Calculated properties

GaInNa₂H₄ (Amm2), uniaxial strain ∥ [001]: +0.8% by HSE06 -> lowest zone-center optical phonon frequency (negative if imaginary) -44.76 cm⁻¹
ditungsten nitride (P6₃/mmc), +3% biaxial strain parallel to (101̄0) by PBEsol (remark: without LO-TO splitting) -> ω_max(Γ) 525 cm⁻¹
Ga₂ZnAu₂ (P3̄m1), using the Pt₂ZnGa₂ cell parameters by LDA -> D(E) averaged from about 0.2 eV below to about 0.2 eV above EF 0.276 states/eV per atom
Al₅Cu (C2/m) by EAM (force field) -> average volume per atom 16 Å^3/atom